DFT results

HSE06 (partly with r2SCAN force constants) + T-matrix and Boltzmann transport run on rutile SnO2 in P42/mnm, Fe on Sn's site, charge +1, 3 unpaired electrons, no free-carrier scattering, 1e20 defects/cm³, averaged over directions (remark: the same calculation in r2SCAN missed its lab check on dopants that give free carriers; the defect's scattering is probably a little low; leaves out scattering by the defect's spin or reorientation; the change in the bonds probably reaches beyond the atoms calculated) finished: phonon thermal conductivity at 300 K with defect-induced force-constant changes but no mass difference = 39.5 W/m·K
r2SCAN+rVV10 run on hydroxylated monoclinic HfO2(-111) slab carrying 2.3 bridging and 2.3 terminal OH groups per square nanometer, band of the C-O stretch of CO bonded to Mo (the lower in wavenumber of 2 such; 2 modes per cell) at the reacting site after the step Mo(CO)6 → Mo(CO)5* + CO, 1.3 nm² supercell (remark: such values missed their lab check in r2SCAN+rVV10; the product may have lower forms) finished: harmonic band position averaged over modes with intensities as weights = 2047 cm-1, harmonic wavenumber ν̃ of the deuterated analogue (D instead of H) = 2047 cm-1
r²SCAN run on amorphous indium gallium zinc oxide with an atomic ratio of In:Ga:Zn = 5:1:3, O atom (bonded to 3 In and 1 Zn; 3.21 Å from the defect) at an O vacancy holding two H (charge 0; as two H on metals; the missing O was bonded to 2 In and 1 Zn; nearest metals In at 2.1 Å, In at 2.1 Å, Zn at 2.2 Å, In at 3.2 Å and Zn at 3.2 Å) (remark: not checked against measurements; a learned potential made the glass; with the core hole its sign may differ) finished: O 1s binding energy shift without final-state effects, relative to the O average in the defect-free film = -0.12 eV, O 1s binding energy shift without final-state effects, relative to the same atom in the absence of the defect = 0.01 eV
PBEsol on rescaled r2SCAN geometries run on Al in Fm-3m, cleavage fracture along a (111) sheet of H_i defects, 7.26 H atoms/nm² (1 per 2 primitive surface cells), charge-neutral supercell, cleaved between atomic layers 2.30 Å apart (remark: not checked against measurements) finished: change in unrelaxed cleavage energy per H atom with respect to the pristine crystal = -0.44 eV, peak cohesive stress in unrelaxed cleavage, approximated by the stress at r2SCAN's peak-stress opening = 9.00 GPa, peak traction change Δσ_max/σ_max,0 relative to the pure crystal (estimated at the r²SCAN peak opening) = -26.2 %
r²SCAN run on InGaZnO4 in P2/m, defect pair of a vacancy on the oxygen sublattice and hydrogen in an interstitial position, cation-ordered cell, minimum-energy defect configuration for every charge state (remark: not checked against measurements) finished: lowest principal value of the force dipole tensor at defect charge q = +1, Fermi level at the top of the valence band (positive when it dilates the crystal) = -3.4 eV, elastic dipole tensor, middle principal component, q = +1, EF at VBM, positive if the defect expands the lattice = -0.8 eV, maximum eigenvalue of the elastic dipole tensor Pij for q = +1 and EF = E_VBM (positive = expansive) = 3.4 eV
GGA-PBEsol run on O impurity at the fcc Cu Σ9 (221)[1-10] symmetric tilt GB, solute coverage 1.3 atoms/nm² (remark: the same calculation in r2SCAN missed its lab check) finished: lowest segregation energy E_seg,min with respect to the most stable solute site in bulk Cu (negative if bound) = -0.98 eV
transition-state theory on optB88-vdW//r2SCAN+rVV10 run on Si0.5Ge0.5(100)-(2×1) slab with one H adsorbed on each atom of the surface dimers, SiH4 adsorbed, 1.22 nm² surface unit cell (remark: not checked against measurements; one random arrangement of the alloy) finished: Arrhenius activation energy for molecular desorption (250 °C) = 0.16 eV, log10 of the molecular desorption rate constant in s⁻¹ at 150 °C = 11.8, log10 of the molecular desorption rate constant in s⁻¹ at 250 °C = 12.2, log10 of the molecular desorption rate constant in s⁻¹ at 350 °C = 12.4, log10 of the molecular desorption rate constant in s⁻¹ at 450 °C = 12.6
harmonic transition-state theory on rev-vdW-DF2 run on MoF3(a) → MoF2(a) + F(a) on the Mo(110) facet (remark: this method missed its lab check on barriers) finished: log10 kf(200 °C) in s⁻¹ = 9.0, log10 kf(300 °C) in s⁻¹ = 9.7, log10 kf(400 °C) in s⁻¹ = 10.1, log₁₀(k_−1/s⁻¹), reverse step, per site with θ = 1 for each reacting adsorbate, T = 300 °C = 5.8
HSE run on macedonite (PbTiO3), chlorine dopant on an oxygen site, substitutional site 1b, coordination number 1 with Ti ligands, mean bond length at the site 1.76 Å finished: shortest Cl–Ti bond length, q = +1 = 2.40 angstrom, distance of the Cl atom from the lattice site, charge +1 = 0.02 angstrom, shortest Cl–Ti bond length, q = 0 = 2.38 angstrom, distance of the Cl atom from the lattice site, charge 0 = 0.04 angstrom
r2SCAN+rVV10 run on Ta3 cluster on H-terminated Si(111) (one H per top Si atom), lowest-energy motif found, surface reactions not excluded (remark: this method missed its lab check; it reacts with the surface, and a lower structure may well be missing) finished: average adatom–adatom binding energy per atom of the cluster, isolated-adatom reference (positive = attractive) = 1.47 eV, ΔE per atom relative to bulk metal = 2.10 eV, per-atom atomization energy of the supported cluster, to free atoms and the bare surface = 6.21 eV
HSE run on zinc-blende ZnTe, ruthenium in an interstitial position finished: shortest Ru–Zn bond length, q = +2 = 2.79 angstrom, shortest Ru–Zn bond length, q = +1 = 2.71 angstrom, shortest Ru–Zn bond length, q = 0 = 2.65 angstrom, shortest Ru–Zn bond length, q = -2 = 2.44 angstrom
r²SCAN run on Mo5Si3 in I4/mcm, vacancy on the silicon sublattice (remark: this method missed its lab check on diffusion in compounds) finished: c-axis migration barrier = 0.98 eV, activation energy for diffusion along c (formation + migration), stoichiometric crystal at 300 °C = 2.51 eV